According to DFT-r2SCAN, Rh$_{5}$CuAl$_{4}$ (space group No. 123) has an optical absorption per unit volume of a small spherical particle in water between 400 and 700 nm of 17 μm²/μm³ and an optical absorption per unit volume of a small spherical particle in water between 700 and 1350 nm of 5.4 μm²/μm³. According to DFT-r2SCAN, Y$_{6}$C$_{2}$O$_{3}$N (space group No. 12) has an optical absorption per unit volume of a small spherical particle in water between 400 and 700 nm of 13 μm²/μm³ and an optical absorption per unit volume of a small spherical particle in water between 700 and 1350 nm of 20 μm²/μm³. At the DFT-r2SCAN level, C15 NpFe$_{2}$ (space group No. 227) shows an optical absorption per unit volume of a small spherical particle in water between 400 and 700 nm of 11 μm²/μm³ and an optical absorption per unit volume of a small spherical particle in water between 700 and 1350 nm of 3.2 μm²/μm³. According to r2SCAN+rVV10, PdSnSe4 (space group P2/m) has an optical absorption per unit volume of a small spherical particle in water between 400 and 700 nm of 17 μm²/μm³ and an optical absorption per unit volume of a small spherical particle in water between 700 and 1350 nm of 3.1 μm²/μm³. According to r2SCAN+rVV10, orthorhombic BaMgSb₂Sn (space group Cmc2₁, orthorhombic) has an optical absorption per unit volume of a small spherical particle in water between 400 and 700 nm of 12 μm²/μm³ and an optical absorption per unit volume of a small spherical particle in water between 700 and 1350 nm of 3.5 μm²/μm³. At the r2SCAN+rVV10 level, SrNiSb (space group P-6m2) shows an optical absorption per unit volume of a small spherical particle in water between 400 and 700 nm of 29 μm²/μm³ and an optical absorption per unit volume of a small spherical particle in water between 700 and 1350 nm of 7.6 μm²/μm³. At the DFT-r2SCAN level, Sr$_{3}$Ni$_{2}$Ga$_{3}$ (space group No. 12) shows an optical absorption per unit volume of a small spherical particle in water between 400 and 700 nm of 30 μm²/μm³ and an optical absorption per unit volume of a small spherical particle in water between 700 and 1350 nm of 6.4 μm²/μm³. At the DFT-r2SCAN level, Sr$_{2}$Pd$_{6}$GaGe (space group No. 12) shows an optical absorption per unit volume of a small spherical particle in water between 400 and 700 nm of 17 μm²/μm³ and an optical absorption per unit volume of a small spherical particle in water between 700 and 1350 nm of 7.7 μm²/μm³.